DFT results

1. Zn<sub>3</sub>PdBa [Pm-3m, no. 221], P = 4 GPa: GGA-PBEsol density of electronic states g(E) within roughly 0.2 eV on either side of the Fermi level 0.527 states/eV per atom